{"compound": "tetragonal PdNiSi", "space_group": "P4/nmm", "method": "DFT-LDA", "calculated band gap [eV]": 0.00}